First-principles data

Task: estimate the r2SCAN result for Ru_Nb in fergusonite NbLuO4 (C2/c) (12.5% Ru).
Answer: total magnetization of the cell 1 μB and maximum local spin moment 0.542 μB